DFT results

Formula	Symmetry	Method	Remark	Mixing enthalpy with respect to Fm-3m AuAl₂ and Fm-3m PtAl₂ [meV per atom]
PtAuAl₄	P4/mmm, no. 123	rMS-RPBEl	doubtful: the cell and its end members may not have kept one structure	1.358
Pt₃AuAl₈	Pm-3m, no. 221	LAK	doubtful	-3.102